First-principles data

| Compound | System | Method | Shortest bond from adsorbate N to surface W [Å] | Largest change in C-N bond length on adsorption [Å] | Largest change in C-H bond length on adsorption [Å] |
|---|---|---|---|---|---|
| HNEtMe adsorbed on bare W(110) | associative (non-dissociative) adsorption at 0.88 nm⁻² | r2SCAN+rVV10 | 2.32 | 0.037 | -0.010 |